Computed values

SrAg2SnSi in No. 107 by r²SCAN → Re(ε) at 633 nm 3.5, optical dielectric constant (imaginary part, 633 nm) 8.6
TlCeSe2 in No. 166 by r2SCAN+rVV10 shifted to the HSE06 gap → n(0) 2.53, high-frequency relative permittivity 6.41, n at 589 nm 2.72, birefringence in the long-wavelength limit 0.005, birefringence at 589 nm 0.037, direct-transition absorption onset at α = 1 × 10⁴ cm⁻¹ 2.22 eV
Pb3O(OH)2I2 in C2/m by r2SCAN shifted to the HSE06 gap+SOC → n(0) 2.25, high-frequency relative permittivity 5.05, n at 589 nm 2.41, birefringence in the long-wavelength limit 0.291, birefringence at 589 nm 0.408, Abbe number (ν_d) 9.3
DyCoGa in No. 62 by r²SCAN → ⟨μ_spin(Co)⟩ including induced moments 1.08 Bohr magnetons
Pd2Ag13 in No. 2 by r²SCAN → maximum ρλ over the transport axes 12.8 ×10⁻¹⁶ Ω m²
RbTcCl6 in No. 166 by r2SCAN+rVV10 → ħω_p (intraband, unscreened) 0.91 eV, lowest principal unscreened plasma frequency 0.73 eV, lowest bulk plasmon energy 22.93 eV, solar absorptance α_s (opaque) 83 %, VLT (10 nm film) 69 %, width of the hyperbolic frequency range 0.00 eV
C10H13NO5 in No. 2 by r2SCAN+rVV10 → calculated band gap 4.66 eV
SrP2O6 in No. 4 by HSE06 → calculated min. direct gap 7.70 eV, calculated band gap in the presence of spin-orbit coupling 7.67 eV; vs experiment: SrP2O6 (amorphous): optical gap = 6.8 eV (VUV transmission edge)